Formula  System  Method  Remark  Result
amorphous In-Ga-Zn oxide (In:Ga:Zn = 2:2:1)  Zn atom (bonded to 6 O; to 5 O without the defect; 3.92 Å from the defect) at interstitial H (charge +1; as a hydroxyl; nearest metals Ga at 2.2 Å, Ga at 2.5 Å, Ga at 2.7 Å, In at 2.8 Å and Ga at 3.3 Å)  r2SCAN  such values missed their lab check; a learned potential made the glass  ⁶⁷Zn quadrupolar coupling constant C_Q -23.4 MHz; EFG asymmetry parameter η 0.68
amorphous In-Ga-Zn oxide (In:Ga:Zn = 3:1:1)  Zn atom (bonded to 4 O; 2.74 Å from the defect) at an O vacancy (charge +2; the missing O was bonded to 1 In and 3 Zn; nearest metals Zn at 2.2 Å, Zn at 2.6 Å, In at 2.7 Å, Zn at 2.7 Å and Zn at 3.3 Å)  r2SCAN  such values missed their lab check; a learned potential made the glass  ⁶⁷Zn quadrupolar coupling constant C_Q 25.5 MHz; EFG asymmetry parameter η 0.07
indium zinc oxide (amorphous, 1 In per 1 Zn)  Zn atom (bonded to 4 O; 3.70 Å from the defect) at an O vacancy holding two H (charge +2; as one H on metal and a hydroxyl; the missing O was bonded to 2 In and 1 Zn; nearest metals Zn at 1.9 Å, In at 2.0 Å, In at 2.3 Å, In at 3.2 Å and In at 3.4 Å)  r2SCAN  such values missed their lab check; a learned potential made the glass  ⁶⁷Zn quadrupolar coupling constant C_Q 30.9 MHz; EFG asymmetry parameter η 0.08
amorphous In-Zn oxide (In:Zn = 1:3)  Zn atom (bonded to 4 O at 1.93 to 2.02 Å), defect-free, quenched sample 3  r2SCAN  such values missed their lab check; a learned potential made the glass; the sign means little, as η is near 1  ⁶⁷Zn quadrupolar coupling constant C_Q 14.0 MHz; EFG asymmetry parameter η 0.93
amorphous In-Ga-Zn oxide (In:Ga:Zn = 5:1:3)  Zn atom (bonded to 4 O; 3.35 Å from the defect) at interstitial H (charge -1; as a hydroxyl; nearest metals Ga at 2.4 Å, In at 2.4 Å, In at 2.7 Å, Ga at 2.9 Å and In at 2.9 Å)  HSE06 on r2SCAN geometries  such values missed their lab check; a learned potential made the glass; the structure isn't a minimum in HSE06; metals trap two of the electrons, and in HSE06 such forms are almost never as stable as charge +1; includes a lasting rearrangement of the glass  ⁶⁷Zn quadrupolar coupling constant C_Q 12.9 MHz
InGaZnO₄ with an amorphous structure  Zn atom (bonded to 4 O; 3.53 Å from the defect) at an O vacancy holding one H (charge +1; as H on metal; the missing O was bonded to 1 In, 2 Ga and 1 Zn; nearest metals Zn at 2.0 Å, Ga at 2.2 Å, In at 2.3 Å, Zn at 3.3 Å and Ga at 3.4 Å)  LAK on r2SCAN geometries  such values missed their lab check; a learned potential made the glass; includes a lasting rearrangement of the glass  ⁶⁷Zn quadrupolar coupling constant C_Q 25.0 MHz
amorphous mixed oxide of indium, gallium and zinc in the atomic proportions 1:2:1  Zn atom (bonded to 5 O; 2.73 Å from the defect) at interstitial H (charge -1; as a hydroxyl; nearest metals Zn at 2.4 Å, Ga at 2.5 Å, Zn at 2.6 Å, Ga at 2.7 Å and Zn at 2.7 Å)  LAK on r2SCAN geometries  such values missed their lab check; a learned potential made the glass; it may ionize in a larger cell; metals trap two of the electrons, and in HSE06 such forms are almost never as stable as charge +1  ⁶⁷Zn quadrupolar coupling constant C_Q 16.4 MHz
amorphous mixed oxide of indium, gallium and zinc in the atomic proportions 10:1:1  Zn atom (bonded to 4 O; 2.76 Å from the defect) at an O vacancy holding two H (charge +2; as one H on metal and a hydroxyl; the missing O was bonded to 2 In, 1 Ga and 1 Zn; nearest metals In at 2.1 Å, Zn at 2.2 Å, In at 2.2 Å, Ga at 2.4 Å and Ga at 3.7 Å)  HSE06 on r2SCAN geometries  such values missed their lab check; a learned potential made the glass  ⁶⁷Zn quadrupolar coupling constant C_Q 28.7 MHz
amorphous mixed oxide of indium, gallium and zinc in the atomic proportions 3:1:2  Zn atom (bonded to 4 O at 1.90 to 2.07 Å), pristine, quenched model 6  r2SCAN with semicore states  such values missed their lab check; a learned potential made the glass  ⁶⁷Zn quadrupolar coupling constant C_Q 19.0 MHz
gallium zinc oxide (amorphous, 1 Ga per 2 Zn)  Zn atom (bonded to 4 O; 3.89 Å from the defect) at an O vacancy (charge 0; the missing O was bonded to 2 Ga and 1 Zn; nearest metals Ga at 1.5 Å, Ga at 1.6 Å, Zn at 2.0 Å, Zn at 2.7 Å and Zn at 3.6 Å)  r2SCAN  such values missed their lab check; a learned potential made the glass  ⁶⁷Zn quadrupolar coupling constant C_Q 12.2 MHz; EFG asymmetry parameter η 0.84
amorphous mixed oxide of indium, gallium and zinc in the atomic proportions 1:3:2  Zn atom (bonded to 4 O at 1.90 to 1.98 Å), pristine, quenched model 1  HSE06 on r2SCAN geometries  such values missed their lab check; a learned potential made the glass  ⁶⁷Zn quadrupolar coupling constant C_Q -16.0 MHz
amorphous mixed oxide of indium, gallium and zinc in the atomic proportions 4:1:1  Zn atom (bonded to 5 O at 1.90 to 2.48 Å), pristine, quenched model 4  HSE06 on r2SCAN geometries  such values missed their lab check; a learned potential made the glass  ⁶⁷Zn quadrupolar coupling constant C_Q 39.7 MHz
amorphous mixed oxide of indium, gallium and zinc in the atomic proportions 2:1:3  Zn atom (bonded to 5 O at 2.00 to 2.16 Å), pristine, quenched model 2  r2SCAN  such values missed their lab check; a learned potential made the glass  ⁶⁷Zn quadrupolar coupling constant C_Q 18.4 MHz; EFG asymmetry parameter η 0.83
amorphous mixed oxide of indium, gallium and zinc in the atomic proportions 1:3:6  Zn atom (bonded to 4 O; 3.31 Å from the defect) at an O vacancy (charge +2; the missing O was bonded to 1 In and 3 Zn; nearest metals Zn at 2.2 Å, In at 2.4 Å, Zn at 2.8 Å, Ga at 3.0 Å and Zn at 3.0 Å)  r2SCAN  such values missed their lab check; a learned potential made the glass  ⁶⁷Zn quadrupolar coupling constant C_Q -22.6 MHz; EFG asymmetry parameter η 0.88
amorphous mixed oxide of indium, gallium and zinc in the atomic proportions 4:2:3  Zn atom (bonded to 4 O; 3.09 Å from the defect) at an O vacancy (charge +2; the missing O was bonded to 2 In and 1 Zn; nearest metals Zn at 2.0 Å, In at 2.4 Å, In at 2.6 Å, In at 3.1 Å and Zn at 3.1 Å)  LAK on r2SCAN geometries  such values missed their lab check; a learned potential made the glass  ⁶⁷Zn quadrupolar coupling constant C_Q 31.9 MHz
amorphous mixed oxide of indium, gallium and zinc in the atomic proportions 1:1:2  Zn atom (bonded to 4 O; 3.98 Å from the defect) at interstitial H (charge -1; as H on metal; nearest metals Zn at 1.7 Å, Ga at 1.7 Å, Zn at 2.9 Å, Zn at 3.0 Å and In at 3.3 Å)  LAK on r2SCAN geometries  such values missed their lab check; a learned potential made the glass; usually not the lowest form at this charge; includes a lasting rearrangement of the glass  ⁶⁷Zn quadrupolar coupling constant C_Q 34.1 MHz
gallium zinc oxide (amorphous, 5 Ga per 1 Zn)  Zn atom (neighbours O at 2.01, 2.01 and 2.15 Å; H at 1.68 Å; nearest metal Ga at 3.06 Å; 1.68 Å from the defect) at interstitial H (charge -1; as H on metal; nearest metals Zn at 1.7 Å, Ga at 1.7 Å, Zn at 3.1 Å, Ga at 3.2 Å and Zn at 3.2 Å)  HSE06 on r2SCAN geometries  such values missed their lab check; a learned potential made the glass; usually not the lowest form at this charge; includes a lasting rearrangement of the glass  ⁶⁷Zn quadrupolar coupling constant C_Q -19.0 MHz; EFG asymmetry parameter η 0.88
indium zinc oxide (amorphous, 2 In per 1 Zn)  Zn atom (bonded to 4 O; 3.41 Å from the defect) at interstitial H (charge -1; as H on metal; nearest metals In at 1.8 Å, In at 1.9 Å, Zn at 2.9 Å, In at 3.0 Å and Zn at 3.4 Å)  r2SCAN  such values missed their lab check; a learned potential made the glass; usually not the lowest form at this charge  ⁶⁷Zn quadrupolar coupling constant C_Q 17.1 MHz; EFG asymmetry parameter η 0.58
amorphous mixed oxide of indium, gallium and zinc in the atomic proportions 1:1:4  Zn atom (bonded to 5 O; 3.81 Å from the defect) at an O vacancy holding two H (charge 0; as two H on metals; the missing O was bonded to 1 Ga and 2 Zn; nearest metals Zn at 1.8 Å, Zn at 1.9 Å, Ga at 2.4 Å, Zn at 3.3 Å and Ga at 3.3 Å)  LAK on r2SCAN geometries  such values missed their lab check; a learned potential made the glass; the sign means little, as η is near 1  ⁶⁷Zn quadrupolar coupling constant C_Q -16.4 MHz
indium zinc oxide (amorphous, 1 In per 5 Zn)  Zn atom (bonded to 4 O; 3.77 Å from the defect) at an O vacancy (charge +2; the missing O was bonded to 4 Zn; nearest metals Zn at 2.1 Å, Zn at 2.5 Å, Zn at 2.6 Å, Zn at 2.7 Å and Zn at 3.7 Å)  LAK on r2SCAN geometries  such values missed their lab check; a learned potential made the glass; includes a lasting rearrangement of the glass  ⁶⁷Zn quadrupolar coupling constant C_Q 16.2 MHz
gallium zinc oxide (amorphous, 1 Ga per 5 Zn)  Zn atom (bonded to 4 O; 3.95 Å from the defect) at interstitial H (charge -1; as a hydroxyl; nearest metals Zn at 2.2 Å, Ga at 2.3 Å, Zn at 2.5 Å, Zn at 2.6 Å and Zn at 2.7 Å)  HSE06 on r2SCAN geometries  such values missed their lab check; a learned potential made the glass; metals trap two of the electrons, and in HSE06 such forms are almost never as stable as charge +1; includes a lasting rearrangement of the glass  ⁶⁷Zn quadrupolar coupling constant C_Q -17.5 MHz
amorphous In-Ga-Zn oxide (In:Ga:Zn = 5:1:6)  Zn atom (bonded to 4 O; 2.80 Å from the defect) at interstitial H (charge -1; as a hydroxyl; nearest metals Zn at 2.3 Å, Zn at 2.4 Å, Zn at 2.8 Å, Zn at 2.8 Å and In at 2.8 Å)  LAK on r2SCAN geometries  such values missed their lab check; a learned potential made the glass; it may ionize in a larger cell; metals trap two of the electrons, and in HSE06 such forms are almost never as stable as charge +1; includes a lasting rearrangement of the glass  ⁶⁷Zn quadrupolar coupling constant C_Q 22.7 MHz